Computed values

Q: What does r2SCAN+D3(BJ) give for S (sulfur) (#154) (+1.5% biaxial strain in the (0001) plane, other dimensions held)?
A: The mean distance to the nearest neighbour is 2.057 Å, the shortest distance from S to its first shell of neighbours is 2.054 Å and the longest distance from S to its first shell of neighbours is 2.063 Å.

Task: estimate the GGA-PBE result for ordered Zr0.5Ti0.5H (#47) (+2% biaxial strain in the (010) plane, other dimensions held).
Answer: density of states within about 0.2 eV of the Fermi level 0.609 states/eV per atom, mean Fermi velocity 2.676 10⁵ m/s, energy relative to the unstrained cell 7.913 meV/atom and mean in-plane stress, positive in tension 5.275 GPa

Q: What does GGA-PBEsol give for Mg3Cd4SeTe6 (Cm) (+1% biaxial strain in the (001) plane)?
A: The energy relative to the unstrained cell is 0.883 meV/atom and the mean in-plane stress, positive in tension is 0.482 GPa.

Task: estimate the PBEsol+U+D3(BJ)-ATM result for ordered Hf0.5Ti0.5S2 (#11) (remark: without LO-TO splitting).
Answer: highest zone-center phonon 364 cm-1